r2SCAN run on Li5Cu2Si2 in P-3m1, #164 finished: density = 3.01 g/cm³, energy above competing phases = -19 meV/atom, cohesive energy = 3.06 eV/atom, states at Fermi level = 0.13 per eV per atom
r2SCAN run on CoAl3 in P6_3/mmc, #194 finished: bulk modulus = 140 GPa
the study of adsorption in HSE06+D4 (starting from r²SCAN's structures) run on Sn3Se4 in Pbam, #55, (110)-oriented surface, slab: large finished: adsorption energy of CO by HSE06+D4 = -0.15 eV
HSE06 run on Ca3GeBr2 in C2/m finished: volume = 30.1 Å³ per atom
r2SCAN run on monoclinic K2AgF4 finished: formation energy = -2.30 eV per atom
r2SCAN run on Sc2WO6 in P4_2/mnm, #136, (110)-oriented surface finished: surface energy = 0.94 J/m²
HSE06 run on AgAl3As2Se2 in P-4m2, #115 finished: formation energy = -0.67 eV per atom
r2SCAN run on YS2 in P2_1/c, #14 finished: density = 4.19 g/cm³, energy above competing phases = 17 meV/atom, cohesive energy = 5.33 eV/atom; vs observed: YS2 (phase not stated): density = 4.35 g/cm³ (x-ray)
r2SCAN run on Fe2Al3 in I4/mmm finished: calculated band gap = 0.00 eV
r²SCAN+U run on BaNiO2 in Cmcm, #63, point defect C_i finished: binding energy of one added C atom = -1.95 eV, volume that one added C atom takes up = 13.7 Å³, change of the cell's net moment with one C atom added = 0.00 μB
r²SCAN+rVV10 run on Ta2GaC MAX phase finished: volume = 14.1 Å³ per atom
r²SCAN+rVV10 run on Sc4Sb3 in I-43d, #220 finished: largest atomic moment = 0.47 μB, magnetisation = 0.21 T, size of the spin polarisation at Fermi level = 20 %, lead of parallel spins over the best other order = 21 meV per magnetic atom
r2SCAN run on CaNi4C in P6/mmm, #191 finished: largest atomic moment = 0.33 μB, magnetisation = 0.00 T, size of the spin polarisation at Fermi level = 0.00 %, lead of parallel spins over the best other order = -4 meV per magnetic atom
G0W0 from r²SCAN (with r²SCAN's spin-orbit coupling added) run on AgZn2AlSe4 in I-42m finished: calculated least direct gap by G0W0 with spin-orbit coupling = 2.49 eV, calculated excess of the least direct gap over the band gap by G0W0 with spin-orbit coupling = 0.00 eV
r2SCAN run on W2Si in I4/mcm, #140 finished: shear modulus = 147 GPa, Young's modulus = 378 GPa
HSE06 run on CaBi2O4 in C2/m, #12 finished: calculated band gap = 3.72 eV
r2SCAN run on laurite (RuS2) finished: shear modulus = 132 GPa, Young's modulus = 319 GPa
r2SCAN run on Ta5Al3C in P6_3/mcm, #193, point defect Fe_i (remark: with one C atom pushed out of its site, with the framework broken) finished: binding energy of one added Fe atom = -3.14 eV
r²SCAN+rVV10 run on Te3SeO8 in P-1 finished: magnetic moment = 0.00 μB per atom
r2SCAN run on ordered Mg0.4Zn0.6 in R-3m, #166 finished: mean surface energy of the equilibrium shape = 0.90 J/m², share of the equilibrium shape on its main form of face = 21 %, flatness of the equilibrium shape = 1.159, elongation of the equilibrium shape = 1, sphericity of the equilibrium shape = 0.96, formation energy of a 5 nm particle = -0.020 eV per atom
r²SCAN+rVV10 run on YPd4Al8 in I4/mmm, #139 finished: density = 5.86 g/cm³, energy above competing phases = 36 meV/atom, cohesive energy = 4.75 eV/atom, states at Fermi level = 0.24 per eV per atom
r2SCAN run on HfNbC in Pmn2_1, #31, point defect P_i finished: volume that one added P atom takes up = 10.7 Å³, change of the cell's net moment with one P atom added = 0.00 μB
r2SCAN run on Sc4ZrN5 in I4/m finished: density = 4.93 g/cm³, energy above competing phases = -1 meV/atom, cohesive energy = 6.74 eV/atom, states at Fermi level = 0.15 per eV per atom
the study of doping limits (r²SCAN, against HSE06's band edges) run on BaTiO3 in Amm2, #38 finished: n-type doping limit below the conduction-band bottom = -0.67 eV, p-type doping limit above the valence-band top = 1.04 eV, lower doping limit = -0.67 eV
r2SCAN run on La3NiPt in P21/m, (001) surface, no spin finished: surface energy = 0.79 J/m²
r2SCAN run on BaS3 in P-42_1m, #113 finished: formation energy = -1.28 eV per atom
r2SCAN run on V3GaC2 in P6_3/mmc, #194 finished: elongation of the equilibrium shape = 1.26, flatness of the equilibrium shape = 1, share of the equilibrium shape on its main form of face = 44 %, mean surface energy of the equilibrium shape = 2.252 J/m², formation energy of a 5 nm particle = -0.404 eV per atom, sphericity of the equilibrium shape = 0.92
r2SCAN run on Mo2OsB2 in Pnnm, #58, (010)-oriented surface finished: work function = 5.12 eV
HSE06 run on RbLuW2O8 in P-3m1, #164 finished: calculated least direct gap = 6.31 eV, calculated band gap with spin-orbit coupling = 6.12 eV
r²SCAN, harmonic run on Pd14AgSb in I4/mmm, #139 finished: lowest optical phonon at Γ (negative if imaginary) by r2SCAN = 79 cm⁻¹, highest phonon at Γ without the LO shift by r2SCAN = 211 cm⁻¹, lowest phonon among the waves that double the cell (negative if imaginary) by r2SCAN = 33 cm⁻¹, most imaginary phonon (negative, or 0 if there is none) by r2SCAN = 0 cm⁻¹, top of the phonon spectrum by r2SCAN = 218 cm⁻¹, mean phonon frequency by r2SCAN = 137 cm⁻¹
r²SCAN+rVV10 run on ordered CuIn0.5Al0.5Te2 in I-4, #82 finished: static permittivity that screens a point charge = 11.7
r2SCAN run on Mn3FeAl4 in P4/mmm, #123 finished: volume = 13.6 Å³ per atom